Formula, Theory, Result
Cl on Si(111) at +1% strain, VASP (PBE), E_graft -0.573 eV per site; ionization potential 5.67 eV; electron affinity energy 5.16 eV
2:1 CN:As mixed monolayer on the carbon face of cubic (3C) SiC(111), VASP (PBE), E_graft 0.400 eV per site; ionization potential 9.67 eV; electron affinity energy 8.32 eV
"H/Br co-terminated diamond (111) (66.7% H, 33.3% Br, ε = −1.5%)", our DFT code (LDA), E_graft 0.218 eV per site; ionization potential 5.16 eV
Si(111) with mixed Br/CH₃/H termination (1/3 ML each) under −2% strain, VASP (PBE), E_graft -0.122 eV per site; electron affinity energy 4.22 eV
"Ge(111) with 1/3 ML each of As, F and Sb under +3% strain", DFT-PBEsol, E_graft -0.257 eV per site
⅔ SH + ⅓ H on Si(111) at +0.5% strain, VASP (PBE), E_graft -0.247 eV per site; ionization potential 4.99 eV; electron affinity energy 4.45 eV
⅔ CN + ⅓ Sb on the Si face of 3C-SiC(111) at −2% strain, DFT-PBEsol, E_graft 0.524 eV per site
"(111)-oriented silicon with a mixed monolayer (⅓ OH, ⅔ I) under an applied strain of +3%", our DFT code (LDA), E_graft -0.703 eV per site; ionization potential 5.06 eV